Calculated properties

[r2SCAN+rVV10] (101)-oriented alpha-cristobalite SiO2 with 4.9 Q3 Si-OH surface sites per nm², band of the C-C stretch of CH3 bonded to C (mixed with the rock of CH3 bonded to C; the higher in wavenumber of 2 such; one mode per cell) at the reacting site after the step O-HfCl3* + iPrOH → O-HfCl2(OiPr)* + HCl (earlier: HfCl4 binds at O-H and loses Cl as HCl), cell area 1.6 nm² (remark: such values missed their lab check in r2SCAN+rVV10; the product may have lower forms): harm. freq. = 1151 1/cm, harmonic frequency with H replaced by D = 913 1/cm
[r2SCAN+rVV10] β-Si3N4(0001) with 6.0 NH2/nm² and 6.0 NH/nm², gain peak (mostly the bend of NH bonded to two Si) in the infrared difference spectrum (after less before, reacting groups only, field normal to the surface, 20 cm-1 line width) of the step Mo(CO)6 → Mo(CO)5* + CO, cell area 1.5 nm² (remark: such values missed their lab check in r2SCAN+rVV10; the product may have lower forms): harm. freq. = 1161 1/cm
[r2SCAN+rVV10] (OH + H)/Si(100)-(2×1) with one pair on every dimer and all pairs oriented alike along the row, gain peak (mostly the N-C stretch of CH3 bonded to N) in the infrared difference spectrum (after less before, reacting groups only, field normal to the surface, 20 cm-1 line width) of the step O-H* + Hf(NEtMe)4 → O-Hf(NEtMe)3* + HNEtMe, cell area 1.2 nm² (remark: the product may have lower forms): harm. freq. = 1144 1/cm
[r2SCAN+rVV10] bare (111)-oriented Ir, band of the skeletal bend at N bonded to two C and two Ir (mixed with the rock of CH3 bonded to N; the highest in wavenumber of 3 such; one mode per cell) at the reacting site before the step NMe2* + H* → HNMe2 (earlier: HNMe2 dissociates at a bond to H), cell area 1.0 nm² (remark: such values missed their lab check in r2SCAN+rVV10): harm. freq. = 527 1/cm, harmonic frequency with H replaced by D = 449 1/cm
[r2SCAN+rVV10] β-Ga2O3(010) with no adsorbed species, band of the skeletal bend at Mo bonded to Cl and four O (mixed with the skeletal bend at Ga bonded to Cl and three O; one mode per cell) at the reacting site after the step MoO2Cl2 → MoO2Cl* + Cl*, cell area 1.4 nm² (remark: such values missed their lab check in r2SCAN+rVV10; other bonds also changed, which the equation doesn't show; the product may have lower forms; less sure, as it couples to atoms that were held): harm. freq. = 452 1/cm
[PBEsol at r2SCAN's lattice] MgO in Fm-3m, N on O's site next to a vacancy of Mg, charge +1, Cs symmetry, local vibrational mode: the only one, mainly a stretch of O-N (remark: its lab check passed, but had no case like this): harm. freq. = 1147 1/cm
[rev-vdW-DF2] hydroxylated α-Al2O3(0001) slab bearing 15.3 bridging OH per square nanometer of surface, band of the bend of OH bonded to three Al (the higher in wavenumber of 2 such; one mode per cell) at the reacting site after the step O-SiMe3* + AlMe3 → O-AlMe2* + SiMe4 (earlier: SiMe3(NMe2) binds at O-H and loses NMe2 as HNMe2), cell area 1.4 nm² (remark: such values missed their lab check in r2SCAN+rVV10; the product may have lower forms): harm. freq. = 1240 1/cm
[GGA-PBEsol] bare (111)-oriented Au, band of the antisymmetric C-H stretch of CH3 bonded to N (4 modes per cell) at the reacting site after the step SiMe3(NMe2) → SiMe3* + NMe2*, cell area 1.2 nm² (remark: such values missed their lab check in r2SCAN+rVV10; the real surface's full reconstruction is left out; the product may have lower forms): intensity-weighted harmonic frequency ΣI_iω_i/ΣI_i = 2923 1/cm
[r²SCAN] wurtzite gallium(III) nitride in P6_3mc, N antisite on the Ga site, charge +3, Cs symmetry, local vibrational mode: the 6th highest of 6, mostly of atoms other than the defect's N, in a phonon gap (remark: its lab check passed, but had no case like this): harm. freq. = 405 1/cm, harmonic vibrational frequency with the defect's ¹⁴N replaced by ¹⁵N = 404 1/cm
[HSE06-D3(BJ)] AlN(10-10), with one NH2 on each top Al and one H on each top N, band of the Al-N stretch of NH2 bonded to Al and Hf (mixed with the antisymmetric Al-N stretch of NH bonded to three Al; one mode per cell) at the reacting site after the step N-H* + HfCl4 → N-HfCl3* + HCl, 0.9 nm² cell (remark: the product may have lower forms): harm. freq. = 630 1/cm
[r2SCAN+rVV10] bare (110)-oriented W, band of the Mo-Cl stretch of Cl bonded to Mo (one mode per cell) at the reacting site after the step MoO2Cl2 → MoO2Cl* + Cl*, cell area 1.1 nm² (remark: such values missed their lab check in r2SCAN+rVV10; the product may have lower forms): harm. freq. = 376 1/cm
[PBEsol at r2SCAN's lattice] polar orthorhombic hafnium dioxide in Pca2_1, C substitutional on O neighboring a C substitutional on O, charge -2, at a 3-fold site of O and a 4-fold site of O, C1 symmetry, local vibrational mode: the 2nd highest of 2, an asymmetric Hf-C-Hf stretch (remark: its lab check passed, but had no case like this; may lie within the host's longitudinal optical band): harm. freq. = 798 1/cm